First-principles data

Formula  Space group  System  observed  Theory  Remark  Result
TiTa2Mo5  No. 139  neutral antisite Ti on the Mo sublattice (TiMo) (next to 8 Mo), calculated in a cell of 32 atoms  -  r2SCAN+SOC  -  DOS near EF (about ±0.4 eV) 0.883 states/eV per atom
Mg2Ag5Cu  Pbam  Zn substituting for Mg, 1 in 8  -  PBEsol  -  DOS near EF (about ±0.4 eV) 0.288 states/eV per atom
tetratantalum hafnium pentacarbide (HfTa4C5)  No. 87  F at the C position (FC) (next to 2 Hf and 4 Ta), site fraction 1/15  -  PBEsol  -  DOS near EF (about ±0.4 eV) 0.326 states/eV per atom
SrMgIn2Al  No. 119  neutral antisite Sr on the In sublattice (SrIn), calculated in a cell of 25 atoms  -  N12  -  DOS near EF (about ±0.4 eV) 0.387 states/eV per atom
Co3Si  No. 194  Ge at the Si position (GeSi), site fraction 1/6  -  PBEsol  -  DOS near EF (about ±0.4 eV) 1.373 states/eV per atom
Sc4Co3Zn  P4/mmm  Al substituting for Zn, 1 in 4  -  SOGGA  -  DOS near EF (about ±0.4 eV) 0.608 states/eV per atom; DOS spin polarization near EF 6.18 %; largest single-site spin moment (m_max) 0.540 μB
BaIr2BP  No. 107  -  -  LDA  -  DOS near EF (about ±0.4 eV) 0.289 states/eV per atom
VPd9Zn2  No. 123  neutral vanadium vacancy (Vac_V), calculated in a cell of 48 atoms  -  r2SCAN  -  DOS near EF (about ±0.4 eV) 0.888 states/eV per atom
AgCu4Sn  No. 216  Al at the Sn position (AlSn), site fraction 1/4  -  LDA  -  DOS near EF (about ±0.4 eV) 0.371 states/eV per atom
TiMo3S2Se6  No. 156  neutral S vacancy (VS) (site 2 of 2), calculated in a cell of 48 atoms  -  GFN1-xTB (tight binding)  doubtful: it relaxed to a cell whose proportions differ from the given one's by over 8%  DOS near EF (about ±0.4 eV) 0.379 states/eV per atom
Zr4NbAu3  P4/mmm  W substituting for Nb, 1 in 4  -  r2SCAN  -  DOS near EF (about ±0.4 eV) 1.047 states/eV per atom
B2 PdAl  -  W at the Pd position (WPd), site fraction 1/16  -  rev-vdW-DF2  -  DOS near EF (about ±0.4 eV) 0.352 states/eV per atom
VNiP  No. 189  Fe at the Ni position (Fe_Ni), site fraction 1/9  -  PBEsol  doubtful: the average over energy may be far from the value at the Fermi level itself, and can even change the other way  DOS near EF (about ±0.4 eV) 0.936 states/eV per atom
YNbN2  No. 62  neutral Nb vacancy (VNb), calculated in a cell of 32 atoms  -  PBEsol  -  DOS near EF (about ±0.4 eV) 0.289 states/eV per atom
Pt2Ni2Cu2Al9  No. 164  -  -  GAM  -  DOS near EF (about ±0.4 eV) 0.238 states/eV per atom
NbPdSi  No. 62  Pt at the Pd position (PtPd), site fraction 1/8  -  PBEsol  -  DOS near EF (about ±0.4 eV) 0.567 states/eV per atom
hexagonal WC  P-6m2  -  -  LDA  -  DOS near EF (about ±0.4 eV) 0.172 states/eV per atom
Ba3Hf2VO9  P-3m1  -  -  SOGGA  doubtful  DOS near EF (about ±0.4 eV) 0.222 states/eV per atom
BiRu3O6  No. 146  neutral O vacancy (VO) (4-fold site), calculated in a cell of 30 atoms  -  r2SCAN  -  DOS near EF (about ±0.4 eV) 0.625 states/eV per atom
Hf2TaS2Se4  P3m1  neutral Se-on-S antisite (next to 3 Ta), 36-atom cell  -  r2SCAN+D3(BJ)  -  DOS near EF (about ±0.4 eV) 0.263 states/eV per atom
1T-niobium(IV) sulfide  No. 164  Cu at the Nb position (CuNb), site fraction 1/9  -  HSEsol  -  DOS near EF (about ±0.4 eV) 0.335 states/eV per atom
Au3Cu  Pm-3m  Ta substituting for Cu, 1 in 8  -  r2SCAN+SOC  -  DOS near EF (about ±0.4 eV) 0.415 states/eV per atom
CaAu6Ge2  No. 123  neutral Ca interstitial (Ca_i), calculated in a cell of 36 atoms  -  N12  -  DOS near EF (about ±0.4 eV) 0.314 states/eV per atom
CaMgIn  No. 139  neutral H interstitial (H_i), calculated in a cell of 30 atoms  -  LDA  -  DOS near EF (about ±0.4 eV) 0.618 states/eV per atom
NbSi3C4  No. 6  neutral F interstitial (F_i), calculated in a cell of 32 atoms  -  HISS  -  DOS near EF (about ±0.4 eV) 0.083 states/eV per atom
Mg5CuZn4  P4/mmm  neutral Mg vacancy (site 3 of 3), 40-atom cell  -  PBEsol  -  DOS near EF (about ±0.4 eV) 0.326 states/eV per atom
La6RuTe5  No. 12  -  -  SCAN+rVV10  -  DOS near EF (about ±0.4 eV) 0.666 states/eV per atom
U2Pt2Sn  No. 127  -  -  PBEsol  -  DOS near EF (about ±0.4 eV) 2.433 states/eV per atom; DOS spin polarization near EF 69.73 %; largest single-site spin moment (m_max) 1.617 μB
TiMnS4  P2/m  As substituting for S (next to 1 Mn and 2 Ti), 1 in 24  -  rVV10  doubtful: it relaxed to a cell whose proportions differ from the given one's by over 8%  DOS near EF (about ±0.4 eV) 0.373 states/eV per atom; DOS spin polarization near EF -32.62 %; total spin magnetic moment of the cell 15.16 μB; largest single-site spin moment (m_max) 2.643 μB
Sr2ScAg4Ge3  No. 115  -  -  HSE06  -  DOS near EF (about ±0.4 eV) 0.366 states/eV per atom
Heusler Co2MnGa  Fm-3m  -  ordered moment = 3 μB (L21, for Mn)  LAK  -  DOS near EF (about ±0.4 eV) 0.853 states/eV per atom; DOS spin polarization near EF -51.68 %; largest single-site spin moment (m_max) 3.380 μB
HfTaFe4  No. 216  -  -  r2SCAN  -  DOS near EF (about ±0.4 eV) 0.684 states/eV per atom; DOS spin polarization near EF 1.67 %; largest single-site spin moment (m_max) 2.393 μB